DFT results

BaMg2Ge2 in I4/mmm, (100) surface, 6.9 Å film; PET-OMat-S (machine-learned potential); surface energy 0.8 J/m2
(110) HfPt2Au surface in P4/mmm, No. 123, 7.3 Å thin film; LDA (remark: doubtful: it includes the strain energy of another functional's geometry); surface energy 1.7 J/m2
CsInBr3 in P-1, No. 2, I_Br center (site 1 of 3), 1 out of 18; HSE06; calculated widest gap near the Fermi level 3.620 eV; calculated gap between filled and empty levels 3.620 eV
Rb2AgCrCl6 in R-3, No. 148, Br_Cl center, 1 out of 18; PBEsol; calculated widest gap near the Fermi level 0.856 eV; calculated gap between filled and empty levels 0.856 eV
Pd2ZnIn2, (100) film, about 10 Å thick (on the ordered crystal's own axes), with Sn for the outermost In; r2SCAN; density of states within about 0.2 eV of the Fermi level 0.312 states/eV per atom
WRu3 in I4/mmm, (100) surface, 7.6 Å film; r2SCAN; mean distance to the nearest neighbour 2.571 Å; distance between the film's outermost nuclei 5.642 Å; shortest distance between two atoms 2.541 Å
Nb2AsP in C2, No. 5, neutral V_Nb center (site 2 of 4), periodic cell with 36 atoms; PBEsol; calculated gap between filled and empty levels 0.000 eV
LiLa2MoO6 in P21/c, N substituting for O (site 2 of 3), 1 in 24; HSE06; net spin moment of the cell 3 μB; largest spin moment on one atom 0.563 μB
Ca4FeO5 in I4/m, No. 87; PBEsol+DMFT; largest lasting moment of a d shell in the paramagnet 3.879 μB; largest instantaneous moment of a d shell 3.896 μB
(100) SrAu5Zn surface in I-4m2, No. 119, 3.6 Å thin film; HSE06 (remark: doubtful: it includes the strain energy of another functional's geometry); surface energy 0.9 J/m2
(110) rock-salt GaTe surface in Fm-3m, No. 225, 4.1 Å thin film; r2SCAN; mean distance to the nearest neighbour 2.748 Å; distance between the film's outermost nuclei 2.685 Å; shortest distance between two atoms 2.748 Å
MoReS4 in Cm, sheet, 2 layers; rVV10; cleavage energy 0.5 J/m2
RbLiGeF6 in P312, (11-20) surface, 10.4 Å film; LDA; surface energy 0.8 J/m2
Mg6LaCu2 in P4/mmm, Mn substituting for Cu, 12.5% Mn; r2SCAN; lattice constant a 4.351 Å; lattice constant c 10.46 Å; mean distance from the doped site to its 5 nearest neighbours 2.773 Å; change in volume per atom 0.986 %
SrCuTaS4 in P21/m, No. 11; PBEsol; shear modulus (Hill average) 7.69 GPa; Young's modulus (Hill average) 20.29 GPa; Poisson's ratio (Hill average) 0.318; longitudinal speed of sound in a polycrystal 2.574 km/s; transverse speed of sound in a polycrystal 1.328 km/s
(100) LaPdSb2 surface in P4/nmm, No. 129, 4.5 Å thin film; PBEsol (remark: doubtful); density of states within about 0.2 eV of the Fermi level 0.575 states/eV per atom